First-principles data

| compound | space group | functional | m_e* [m_0] |
|---|---|---|---|
| SrEuCl2F2 | P4mm | r2SCAN | 0.61 |
| KCeGeSe4 | P2_1, monoclinic | r2SCAN+rVV10 | 5.30 |
| Na2Ti(BO3)2 | C2/m | r2SCAN | 2.90 |
| BaMg2MnH8 | P-3m1 | r2SCAN | 7.40 |
| Na2Tl2P2S6 | C2/m, monoclinic | r2SCAN+rVV10 | 0.51 |
| BaGaAlTe4 | P4/nbm, tetragonal | r2SCAN+rVV10 | 0.28 |
| dialuminum trisulfide (Al2S3) | Cc, monoclinic | r2SCAN | 0.44 |
| Ra4Cu2Sc2O9 | Fmmm, orthorhombic | r2SCAN | 7.40 |
| Y[B(OH)4](SO4)·2H2O | P-1, triclinic | r2SCAN+rVV10 | 0.60 |
| Cs2TaI2Cl4 | I4/mmm, tetragonal | r2SCAN+rVV10 | 2.10 |
| NaSn2VBr8 | P2/m, monoclinic | r2SCAN+U+rVV10 | 5.00 |
| LiCa3FeO6 | R-3c | r2SCAN+U | 3.40 |